Simulation summary

With LDA, we obtain for monoclinic Sn2Pb3Ge3Te2Se6 (space group Cm) a hole effective mass (harmonic mean over directions) of 0.458 m0.